Calculated properties

1. MnBeGeSiAs4 (I-4): SevenNet-l3i5 (machine-learned potential) volume 22.0 Å³/atom
2. SrP₃ (C2/m): HSE06 theoretical smallest direct gap 1.525 eV
3. SrGeAs₂O₈ (C2/m): r2SCAN lowest optical phonon at the zone centre (negative if imaginary) 32.51 cm⁻¹, mean electronic relative permittivity 3.116, long-wavelength refractive index (mean over directions) 1.765
4. Na₂TlPO₄ (I4̄2m): r2SCAN formation energy -2.16 eV/atom
5. MgNiP (P4/nmm): HSE06 volume 14.0 Å³/atom
6. Al₇As₄Sb₃ (R3m): PBEsol electron effective mass 0.11 m_e
7. Ga₅Al₃TeSe₇ (P3m1), -1.5% (0001) biaxial strain: PET-OMat-S+D3(BJ) (machine-learned potential) energy relative to the unstrained cell 3.876 meV/atom, mean in-plane stress, positive in tension -1.697 GPa
8. Mg4ZnO5 (I4/m): rigid-ion Morse (force field) elastic constant C44 108.5 GPa, Poisson's ratio (Hill average) 0.251, longitudinal speed of sound in a polycrystal 8.519 km/s, transverse speed of sound in a polycrystal 4.915 km/s, elastic Debye temperature 769.0 K